hybrid DFT (HSE06) predicts that ordered Cs₀.₅Rb₀.₅BeAs (Cm, no. 8) has a computed min. direct gap of 2.24 eV and a computed energy gap including spin-orbit interaction of 2.22 eV. DFT (r2SCAN) gives La2RuIr3 (P63/mmc) a DOS at E_F with SOC of 0.62 per eV per atom and a cohesive energy with SOC of 6.11 eV per atom.